ωB97M-V/SMD//B3LYP-D4 gives the first transition state in the aqueous cleavage of the Hf-O bond of HfF3-OSi(OH)3 (a cluster model of a silicate of Hf) by H2O2 (keeping its O-O bond) (3 further explicit waters, etchant at 1 mol/L, a path on which the metal first binds the new group; at this point: Hf-O forms) a Hf-O WBO (bond being formed) of 0.09.
ωB97M-V/SMD//B3LYP-D4 gives the third transition state in the aqueous cleavage of the Hf-O bond of Hf(OH)3-OTi(OH)3 (a cluster model of doped or mixed HfO2) by H2O2 (keeping its O-O bond) (3 further explicit waters, etchant at 1 mol/L, a path on which the metal first binds the new group; at this point: 2 H transfers) a Hf–O(leaving group) Wiberg bond index of 0.44, an IAO-derived charge of the hafnium center of 1.67 e and an IAO charge on the leaving O of -0.79 e.